Relaxed structures from a DFT study of interstitial O near the interface of amorphous ZrO2 on amorphous Al2O3

They can include metastable forms and reference structures, such as a clean host or a free molecule. Learned potentials proposed many of the starting structures, and made any amorphous part.

A periodic cell (Al52O159Zr40), relaxed in r2SCAN:
251
Lattice="11 0 0 0 11 0 0 0 23.5601" pbc="T T T"
O 0.701 4.502 0.14
Al 3.286 7.117 0.089
Zr 0.018 6.561 0.17
Zr 4.614 2.144 0.385
Zr 1.162 9.466 0.36
O 9.592 3.114 0.516
O 2.346 0.154 0.559
O 3.704 5.394 0.574
O 6.903 7.199 0.613
Zr 8.143 1.79 0.813
O 10.034 8.251 1.048
Zr 8.058 9.107 1.05
Zr 4.603 9.887 1.079
O 1.64 7.547 1.285
O 8.743 10.939 1.31
O 7.452 5.102 1.479
O 4.349 7.713 1.481
O 0.863 1.925 1.651
Zr 5.306 5.718 1.903
O 6.375 9.946 1.944
O 4.395 1.004 1.984
O 5.01 3.608 1.96
O 10.223 5.838 2.101
Zr 0.045 3.792 2.153
O 0.75 9.817 2.365
O 7.04 1.593 2.605
Zr 2.117 0.566 2.745
O 3.333 9.814 2.683
Zr 10.603 8.083 3.042
O 1.639 4.314 3.091
O 8.498 8.954 3.129
Zr 8.32 5.349 3.304
Zr 2.947 7.894 3.279
O 3.921 6.102 3.41
O 6.64 6.664 3.39
O 9.516 3.614 3.547
Zr 5.229 2.341 3.552
Zr 7.41 10.769 3.65
O 1.191 7.087 3.947
O 3.339 1.554 4.101
O 9.143 0.764 4.164
O 6.969 3.92 4.163
O 9.368 6.933 4.367
O 1.024 0.718 4.464
O 6.006 9.49 4.507
Zr 2.705 4.934 4.649
O 4.448 3.852 4.69
Zr 7.447 7.898 4.877
Zr 8.394 2.522 4.983
O 10.842 8.969 4.971
O 6.549 1.366 5.105
O 3.41 8.346 5.191
Zr 10.425 10.852 5.513
O 8.387 9.768 5.594
O 1.828 3.353 5.659
O 7.51 5.971 5.732
Zr 2.381 1.376 5.974
Zr 5.856 4.71 5.982
Zr 10.929 7.129 6.022
O 1.611 5.885 6.159
Zr 4.771 9.402 6.19
O 4.19 0.383 6.286
O 10.046 1.974 6.281
O 10.196 5.17 6.288
O 4.163 5.853 6.456
O 7.703 3.457 6.674
O 6.532 8.282 6.692
O 1.326 10.846 6.78
O 4.87 3.216 7.191
Zr 0.73 4.101 7.216
O 1.101 8.064 7.436
Zr 5.763 1.389 7.477
Zr 8.494 5.261 7.536
O 9.353 7.345 7.625
Zr 7.829 9.681 7.579
O 9.936 10.441 7.557
O 7.792 0.801 7.677
Zr 2.878 6.874 7.679
O 1.558 2.305 7.927
O 6.43 5.263 7.986
O 3.759 8.712 7.999
O 5.837 10.328 7.953
Zr 9.565 1.609 8.26
O 9.998 3.739 8.426
Zr 0.753 9.852 8.45
O 1.538 5.434 8.547
O 3.982 0.988 8.87
Zr 5.09 4.199 9.033
O 6.171 2.402 9.25
O 4.093 6.048 9.432
O -0.001 0.718 9.526
O 8.406 9.306 9.508
O 8.6 5.601 9.567
Zr 4.314 10.043 9.564
Zr 2.248 1.766 9.787
O 3.208 3.632 9.786
O 2.194 10.418 9.83
Zr 9.467 7.458 9.914
O 0.069 8.706 10.045
O 8.939 2.175 10.124
O 5.795 8.502 10.176
O 2.29 7.404 10.302
Zr 2.119 5.336 10.504
O 0.813 3.717 10.645
Zr 9.604 4.064 10.621
O 5.826 10.96 10.702
O 5.594 4.054 11.08
O 10.657 6.074 11.096
Zr 4.487 7.267 11.088
Zr 5.638 1.898 11.162
Zr 7.289 9.626 11.202
Zr 10.174 0.854 11.472
O 3.715 1.587 11.462
O 3.681 9.116 11.473
O 8.463 7.856 11.607
Zr 1.562 8.953 11.583
O 1.288 1.44 11.758
O 8.194 0.37 11.945
O 8.248 4.465 12.137
O 3.259 5.913 12.218
O 6.181 6.579 12.211
O 10.17 2.735 12.272
Al 6.53 4.848 12.281
O 10.934 10.104 12.298
Al 0.877 3.173 12.372
Al 2.739 1.224 12.922
Al 10.784 6.285 12.873
O 6.452 2.121 12.994
O 1.144 7.46 13.032
Al 7.563 7.357 13.136
O 0.684 4.784 13.215
O 6.981 9.11 13.18
O 2.103 10.475 13.395
Al 8.099 1.353 13.538
O 2.212 2.893 13.549
O 9.119 6.318 13.688
Al 2.764 6.593 13.823
O 4.227 0.655 13.869
O 9.811 0.754 13.858
O 6.636 4.669 14.042
Al 8.416 4.569 14.143
Al 0.308 10.68 14.061
O 3.546 8.196 14.163
Al 3.559 10.013 14.439
Al 5.608 1.528 14.48
O 8.643 2.838 14.467
O 7.036 0.468 14.741
O 4.388 5.902 14.69
Al 1.524 4.068 14.847
O 6.782 7.328 14.923
Al 6.857 9.7 14.852
O 0.835 1.19 15.098
Al 10.207 2.118 15.111
Al 4.915 7.566 15.215
Al 5.428 4.667 15.308
O 1.949 5.813 15.257
O 5.183 9.5 15.44
O 10.8 9.632 15.383
O 5.219 2.895 15.541
O 10.825 3.829 15.501
O 8.219 9.176 15.847
O 8.417 5.216 15.976
O 3 10.725 15.967
Al 8.199 7.311 16.109
Al 2.181 1.3 16.232
O 2.381 3.169 16.173
O 9.979 7.079 16.377
O 9.58 1.209 16.506
Al 10.224 5.186 16.61
Al 9.305 10.408 16.557
Al 0.06 8.451 16.663
O 4.368 7.408 16.895
Al 2.221 6.231 16.998
O 5.857 4.911 17.078
O 5.231 0.788 17.202
Al 4.363 10.293 17.154
Al 5.472 2.45 17.297
O 1.632 7.918 17.321
Al 7.641 4.663 17.526
O 7.219 2.85 17.552
O 0.684 5.512 17.552
O 7.386 7.168 17.715
Al 8.453 1.625 17.77
O 10.352 9.679 17.804
O 2.436 1.522 17.941
O 8.026 10.928 17.88
Al 2.503 3.365 17.964
Al 5.653 7.665 18.045
O 9.542 4.382 18.111
O 3.173 5.184 18.075
O 5.598 9.401 18.218
O 3.012 10.067 18.412
O 4.366 3.156 18.568
Al 4.882 4.992 18.627
Al 2.141 8.655 18.856
Al 6.975 10.139 19.031
O 1.118 3.553 19.119
Al 0.107 5.067 19.231
O 9.099 2.065 19.323
O 7.594 5.113 19.285
O 5.344 6.59 19.393
Al 10.673 10.366 19.403
Al 2.624 0.5 19.454
Al 8.016 6.918 19.526
O 0.804 0.639 19.737
O 9.751 6.799 19.697
Al 8.786 3.826 19.781
O 7.655 8.717 19.845
O 0.678 8.98 19.823
O 1.118 6.224 20.184
O 3.031 7.899 20.151
O 6.681 0.46 20.255
Al 0.933 2.321 20.377
O 5.31 4.402 20.421
O 2.687 2.017 20.452
O 9.414 10.781 20.532
Al 3.93 3.202 20.565
Al 0.021 7.553 20.615
Al 8.239 1.283 20.716
O 10.233 4.212 20.74
O 3.613 10.663 20.81
Al 2.679 6.3 21.017
O 7.801 3.049 21.07
Al 5.661 6.036 21.178
Al 5.223 0.25 21.388
O 2.964 4.517 21.352
O 7.29 6.828 21.369
Al 3.905 8.891 21.357
O 5.605 9.398 21.39
O 5.002 2.185 21.59
Al 7.165 8.601 21.597
Al 6.32 3.408 21.842
O 4.293 6.927 21.937
O 0.419 2.412 22.1
O 0.103 8.08 22.315
Al 9.557 10.636 22.284
O 8.487 1.017 22.473
Al 10.321 3.849 22.551
O 6.233 4.997 22.622
O 8.504 9.269 22.566
O 1.936 6.338 22.673
O 9.387 5.519 22.911
O 0.108 10.953 23.019
Al 2.469 4.529 23.118
O 3.132 8.895 23.053
O 5.145 0.236 23.192
Al 7.676 5.726 23.316
O 2.75 2.759 23.434
O 6.357 8.34 23.404
Al 1.26 1.512 23.469
O 6.555 2.634 23.492

A periodic cell (Al52O159Zr40), relaxed in r2SCAN:
251
Lattice="11 0 0 0 11 0 0 0 23.5601" pbc="T T T"
O 0.671 4.479 0.102
Al 3.267 7.096 0.076
Zr 0.038 6.535 0.164
Zr 4.645 2.26 0.422
Zr 1.138 9.422 0.383
O 9.559 3.125 0.531
O 2.335 0.116 0.609
O 3.637 5.362 0.594
Zr 8.148 1.735 0.8
Zr 4.515 9.923 1.008
O 10.178 8.335 1.066
Zr 8.082 8.869 1.067
O 1.718 7.5 1.218
O 4.407 7.745 1.377
O 7.341 5.636 1.504
O 8.609 10.9 1.458
O 0.839 1.907 1.66
O 6.336 9.779 1.76
O 4.334 1.164 2.021
O 5.122 3.705 1.971
Zr 10.956 3.809 2.14
Zr 5.066 5.754 2.092
O 10.388 5.851 2.112
O 7.933 6.864 2.085
O 0.983 9.612 2.491
O 6.96 1.631 2.564
O 3.475 9.943 2.72
Zr 2.169 0.642 2.771
O 1.597 4.23 3.052
Zr 10.565 7.991 3.085
O 8.504 8.973 3.188
Zr 2.753 8.112 3.252
O 3.619 6.294 3.354
Zr 7.382 10.797 3.413
Zr 5.201 2.455 3.642
O 9.427 3.64 3.58
Zr 8.248 5.373 3.606
O 6.226 6.381 3.851
O 1.143 6.984 3.974
O 3.329 1.672 4.157
O 9.038 0.674 4.27
O 6.941 3.849 4.321
O 1.02 0.703 4.449
O 9.357 6.948 4.442
O 4.356 4.126 4.527
O 6.059 9.563 4.487
Zr 2.483 5.08 4.577
Zr 7.412 7.985 4.922
O 10.917 8.942 4.974
O 6.468 1.412 5.124
Zr 8.378 2.457 5.084
O 3.296 8.555 5.127
O 1.797 3.434 5.644
Zr 10.437 10.803 5.558
O 7.664 5.891 5.712
O 8.518 9.527 5.75
Zr 5.712 5.059 5.84
Zr 2.305 1.434 5.983
Zr 10.875 7.165 6.126
Zr 4.709 9.455 6.164
O 4.117 0.428 6.302
O 10.169 1.92 6.267
O 10.218 5.149 6.295
O 1.576 5.963 6.256
O 4.111 6.092 6.476
O 6.449 8.255 6.675
O 1.296 10.852 6.789
O 7.996 3.26 6.895
O 4.937 3.331 7.021
Zr 0.766 4.137 7.253
Zr 5.734 1.446 7.368
O 1.06 8.137 7.506
O 7.75 0.768 7.556
Zr 8.528 5.18 7.562
Zr 7.783 9.679 7.622
O 9.905 10.499 7.615
O 9.397 7.274 7.708
O 6.454 5.32 7.842
Zr 2.8 6.971 7.797
O 1.666 2.339 7.904
O 5.802 10.366 7.91
O 3.728 8.8 7.987
Zr 9.455 1.689 8.197
O 10.095 3.76 8.487
Zr 0.717 9.945 8.501
O 1.528 5.46 8.613
O 4.029 1.052 8.914
Zr 5.134 4.248 8.917
O 6.182 2.459 9.133
O 4.151 6.071 9.427
O 0.011 0.833 9.498
O 8.415 9.285 9.511
O 8.568 5.564 9.596
Zr 4.327 10.096 9.552
O 3.285 3.655 9.738
Zr 2.247 1.802 9.802
O 2.2 10.484 9.844
Zr 9.488 7.427 9.93
O 8.89 2.199 10.11
O 5.806 8.537 10.146
O 0.078 8.721 10.069
O 2.337 7.409 10.25
Zr 2.205 5.303 10.516
Zr 9.626 4.053 10.632
O 5.872 -0.001 10.681
O 0.908 3.688 10.664
Zr 5.603 1.949 11.045
O 5.662 4.094 10.988
O 10.661 6.056 11.1
Zr 4.522 7.298 11.073
Zr 7.304 9.632 11.208
Zr 10.202 0.848 11.439
O 3.702 1.635 11.472
O 3.692 9.138 11.457
O 8.477 7.861 11.616
Zr 1.577 8.949 11.587
O 1.288 1.419 11.785
O 8.249 0.336 11.932
O 10.184 2.728 12.245
O 8.278 4.476 12.15
Al 6.557 4.854 12.24
O 3.291 5.935 12.211
O 6.202 6.588 12.196
O 10.954 10.104 12.292
Al 0.895 3.158 12.388
Al 2.744 1.208 12.927
O 6.46 2.108 12.887
Al 10.797 6.274 12.875
O 1.164 7.449 13.016
Al 7.577 7.358 13.138
O 0.696 4.772 13.217
O 6.968 9.107 13.178
O 2.111 10.458 13.405
Al 8.118 1.356 13.493
O 2.225 2.88 13.566
O 9.136 6.323 13.694
O 4.239 0.633 13.843
Al 2.788 6.589 13.822
O 9.825 0.754 13.85
O 6.634 4.648 14.007
Al 8.419 4.564 14.12
Al 0.315 10.674 14.059
O 3.57 8.193 14.155
Al 5.619 1.544 14.379
O 8.647 2.831 14.444
Al 3.575 10.006 14.441
O 7.033 0.488 14.694
O 4.396 5.894 14.677
Al 6.862 9.726 14.839
Al 1.532 4.055 14.854
O 6.795 7.302 14.912
O 0.838 1.173 15.113
Al 10.205 2.102 15.109
O 1.962 5.804 15.248
Al 4.938 7.556 15.205
Al 5.429 4.644 15.275
O 10.81 9.613 15.377
O 5.219 2.863 15.498
O 10.831 3.808 15.493
O 5.204 9.494 15.45
O 8.225 9.177 15.818
O 8.428 5.197 15.96
O 3.024 10.725 15.967
Al 8.203 7.31 16.099
Al 2.187 1.286 16.241
O 2.389 3.154 16.18
O 9.981 7.066 16.385
O 9.566 1.181 16.493
Al 10.234 5.166 16.601
Al 9.32 10.383 16.551
Al 0.073 8.434 16.661
O 4.37 7.401 16.878
O 5.865 4.882 17.037
Al 2.235 6.213 16.991
Al 4.375 10.275 17.165
O 5.245 0.76 17.263
Al 5.468 2.421 17.261
O 1.64 7.894 17.32
O 7.22 2.804 17.499
Al 7.647 4.593 17.472
O 0.703 5.475 17.535
O 7.38 7.213 17.703
Al 8.439 1.579 17.759
O 10.374 9.669 17.801
O 8.031 10.88 17.892
O 2.45 1.507 17.95
Al 2.518 3.351 17.967
Al 5.641 7.658 18.037
O 9.576 4.333 18.09
O 3.187 5.166 18.064
O 5.587 9.384 18.262
O 3.008 10.044 18.403
O 4.381 3.139 18.546
Al 4.902 4.964 18.597
Al 2.151 8.629 18.857
O 1.148 3.526 19.147
Al 6.985 10.106 19.061
Al 0.122 5.031 19.215
O 7.599 5.078 19.195
O 9.084 2.041 19.303
O 5.324 6.566 19.364
Al 10.705 10.352 19.402
Al 2.679 0.472 19.455
Al 8.015 6.904 19.469
Al 8.792 3.812 19.748
O 9.751 6.797 19.653
O 0.855 0.603 19.762
O 0.691 8.955 19.821
O 7.619 8.698 19.918
O 1.127 6.212 20.146
O 3.056 7.888 20.148
O 6.7 0.401 20.312
Al 0.986 2.283 20.398
O 5.336 4.381 20.391
O 2.739 1.974 20.474
O 9.446 10.776 20.527
Al 3.972 3.179 20.563
Al 0.016 7.526 20.594
Al 8.255 1.27 20.713
O 10.217 4.226 20.731
O 3.735 10.615 20.778
Al 2.682 6.279 20.988
O 7.825 3.042 21.057
Al 5.635 6.004 21.133
O 7.316 6.713 21.213
O 2.988 4.495 21.335
Al 3.949 8.853 21.375
Al 5.275 0.238 21.465
O 5.052 2.202 21.608
Al 7.208 8.496 21.713
O 5.637 9.336 21.727
Al 6.366 3.424 21.857
O 4.296 6.91 21.93
O 0.41 2.393 22.098
O 0.072 8.055 22.297
Al 9.584 10.639 22.274
O 8.532 1.031 22.474
Al 10.283 3.844 22.537
O 6.237 5.017 22.614
O 1.926 6.308 22.628
O 8.49 9.353 22.621
O 9.358 5.545 22.923
Al 7.636 5.996 23.041
O 3.083 8.896 23.024
Al 2.438 4.507 23.091
O 0.101 10.947 23.072
O 5.127 0.353 23.253
O 2.742 2.743 23.434
O 7.027 7.618 23.417
Al 1.259 1.5 23.492
O 6.609 2.683 23.512

A periodic cell (Al52O159Zr40, charge -1, net moment 1 μB), relaxed in r2SCAN:
251
Lattice="11 0 0 0 11 0 0 0 23.5601" pbc="T T T"
Zr 10.668 6.586 0.102
Al 3.21 7.063 0.081
O 0.656 4.493 0.157
Zr 4.574 2.068 0.389
Zr 1.227 9.434 0.42
O 8.533 7.073 0.461
O 2.397 0.165 0.583
O 9.646 3.029 0.605
O 3.644 5.325 0.557
Zr 8.147 1.758 0.809
O 10.341 8.544 1.047
Zr 8.038 8.957 1.006
Zr 4.812 9.706 0.963
O 1.729 7.518 1.315
O 7.266 5.084 1.379
O 4.385 7.571 1.428
O 8.638 10.93 1.441
O 0.946 1.896 1.714
Zr 5.214 5.572 1.882
O 4.459 0.981 2.021
O 4.936 3.543 1.977
Zr 0.125 3.764 2.148
O 10.241 5.835 2.074
O 6.399 9.858 2.151
O 0.976 9.797 2.505
O 7.11 1.661 2.639
O 3.498 9.727 2.573
Zr 2.273 0.508 2.751
Zr 10.658 8.18 3.017
O 1.703 4.319 3.118
Zr 8.355 5.383 3.064
O 8.641 8.936 3.114
Zr 2.973 7.872 3.152
O 6.763 6.75 3.29
O 9.564 3.69 3.531
O 3.974 6.088 3.454
Zr 5.285 2.289 3.578
Zr 7.64 10.817 3.567
O 1.193 7.08 3.981
O 9.288 0.877 4.147
O 7.029 4.035 4.141
O 3.438 1.51 4.159
O 9.429 6.902 4.361
O 6.121 9.54 4.447
O 1.132 0.724 4.504
O 4.515 3.819 4.731
Zr 2.785 4.883 4.671
Zr 7.559 7.869 4.8
Zr 8.422 2.621 4.962
O 10.871 9.032 4.957
O 6.633 1.434 5.109
O 3.43 8.426 5.077
O 8.403 9.843 5.548
Zr 10.495 10.922 5.512
O 1.845 3.33 5.682
O 7.437 6.089 5.849
Zr 0.121 7.123 5.824
Zr 2.439 1.379 6.013
Zr 5.896 4.709 6.026
O 1.697 5.835 6.163
Zr 4.698 9.375 6.226
O 4.259 0.355 6.302
O 10.092 2.052 6.309
O 10.218 5.383 6.464
O 4.204 5.863 6.506
O 6.495 8.4 6.523
O 7.76 3.564 6.655
O 1.383 10.851 6.83
O 4.909 3.166 7.225
Zr 0.699 4.088 7.22
O 1.06 8.012 7.424
Zr 5.796 1.329 7.537
O 9.961 10.447 7.53
Zr 8.449 5.373 7.591
Zr 7.888 9.615 7.591
O 7.817 0.8 7.683
Zr 2.873 6.812 7.751
O 8.958 7.594 7.824
O 1.538 2.324 7.962
O 3.727 8.696 7.977
O 5.867 10.282 8.036
O 6.412 5.211 8.077
Zr 9.573 1.617 8.273
O 9.981 3.753 8.45
Zr 0.736 9.824 8.445
O 1.541 5.379 8.561
O 3.916 0.939 8.844
Zr 5.075 4.106 9.083
O 6.132 2.311 9.341
O 10.989 0.702 9.539
O 4.092 5.992 9.452
O 8.602 5.63 9.611
O 8.437 9.517 9.611
Zr 4.293 10.032 9.585
Zr 2.22 1.736 9.803
O 3.181 3.608 9.834
Zr 9.4 7.53 9.941
O 2.167 10.376 9.855
O 0.061 8.687 10.043
O 8.943 2.177 10.132
O 2.292 7.383 10.245
O 5.794 8.487 10.173
Zr 2.097 5.32 10.53
Zr 9.605 4.081 10.621
O 0.784 3.711 10.652
O 5.718 10.935 10.786
O 5.577 4.005 11.143
O 10.645 6.087 11.093
Zr 4.487 7.244 11.077
Zr 7.242 9.671 11.228
Zr 5.644 1.868 11.324
Zr 10.106 0.869 11.485
O 3.696 1.565 11.481
O 3.66 9.069 11.485
O 8.404 7.882 11.621
Zr 1.534 8.949 11.569
O 1.252 1.43 11.768
O 8.082 0.464 11.968
O 8.23 4.447 12.145
O 3.248 5.919 12.224
O 6.164 6.575 12.213
O 10.149 2.744 12.291
Al 6.522 4.848 12.298
O 10.881 10.096 12.279
Al 0.855 3.164 12.372
Al 2.711 1.22 12.934
Al 10.77 6.285 12.864
O 1.131 7.459 13.023
O 6.348 2.086 13.176
O 0.68 4.789 13.199
Al 7.536 7.361 13.15
O 6.966 9.113 13.203
O 2.061 10.451 13.36
O 2.192 2.895 13.539
Al 8.016 1.357 13.604
O 9.107 6.319 13.681
O 9.764 0.749 13.846
Al 2.75 6.592 13.824
O 4.157 0.646 13.933
Al 0.264 10.669 14.034
Al 8.414 4.57 14.141
O 6.647 4.721 14.053
O 3.505 8.191 14.183
Al 3.492 9.991 14.425
O 8.617 2.841 14.492
O 4.378 5.933 14.708
O 7.053 0.415 14.814
Al 5.523 1.411 14.758
Al 1.511 4.056 14.837
O 6.762 7.347 14.945
Al 6.849 9.657 14.879
O 0.811 1.175 15.069
Al 10.184 2.11 15.097
O 1.941 5.797 15.246
Al 4.886 7.587 15.238
Al 5.444 4.719 15.317
O 5.153 9.494 15.428
O 10.773 9.624 15.359
O 5.181 2.992 15.537
O 10.804 3.827 15.477
O 8.213 9.15 15.872
O 8.403 5.228 15.986
O 2.904 10.636 15.967
O 2.354 3.127 16.147
Al 8.186 7.302 16.138
Al 2.158 1.26 16.21
O 9.972 7.076 16.366
O 9.566 1.2 16.503
Al 10.205 5.184 16.591
Al 0.05 8.452 16.642
Al 9.278 10.403 16.554
O 5.177 0.85 16.75
O 4.378 7.458 16.929
Al 2.202 6.219 16.987
O 5.879 4.945 17.094
Al 4.348 10.293 17.09
Al 5.453 2.49 17.244
O 1.628 7.917 17.294
O 7.196 2.832 17.531
Al 7.646 4.653 17.547
O 0.666 5.514 17.515
O 7.385 7.195 17.747
Al 8.432 1.612 17.763
O 10.342 9.679 17.784
O 2.505 1.481 17.905
Al 2.553 3.326 17.922
O 8.001 10.919 17.891
O 3.191 5.168 18.024
O 9.53 4.356 18.093
Al 5.663 7.724 18.076
O 5.626 9.489 18.18
O 3.05 10.072 18.422
O 4.389 3.132 18.534
Al 4.886 5.009 18.629
Al 2.149 8.658 18.826
O 1.154 3.525 19.006
Al 7.007 10.112 19.097
Al 0.135 5.009 19.174
O 9.054 2.05 19.314
O 7.597 5.093 19.314
O 5.366 6.613 19.401
Al 10.669 10.369 19.382
Al 2.582 0.514 19.461
Al 7.98 6.919 19.577
O 0.765 0.679 19.684
O 9.715 6.727 19.687
Al 8.801 3.804 19.796
O 0.671 8.971 19.783
O 7.637 8.695 19.918
O 1.105 6.198 20.118
O 3.002 7.879 20.129
O 6.676 0.469 20.268
O 2.639 2.046 20.421
Al 0.86 2.392 20.355
O 5.249 4.417 20.411
Al 10.994 7.52 20.547
O 9.415 10.774 20.513
Al 3.888 3.209 20.595
Al 8.241 1.279 20.732
O 10.373 3.977 20.655
O 3.533 10.686 20.839
Al 2.624 6.29 21.028
O 7.786 3.048 21.081
Al 5.623 6.039 21.192
O 5.534 9.383 21.237
O 2.894 4.503 21.347
Al 3.848 8.885 21.336
Al 5.185 0.23 21.361
O 7.251 6.844 21.446
O 4.977 2.18 21.58
Al 7.063 8.633 21.745
Al 6.304 3.396 21.874
O 4.241 6.896 21.931
O 0.451 2.329 22.134
O 10.949 8.024 22.226
Al 9.616 10.624 22.266
O 8.595 1.056 22.473
Al 10.358 3.714 22.574
O 6.213 5.008 22.614
O 8.455 9.386 22.571
O 9.375 5.213 22.696
O 1.857 6.334 22.654
O 3.117 8.859 23.03
O 0.153 10.904 23.049
Al 2.386 4.52 23.106
O 5.181 0.197 23.162
Al 7.741 5.747 23.201
O 2.738 2.747 23.429
Al 1.289 1.468 23.506
O 6.518 2.596 23.506
O 6.313 8.569 23.514
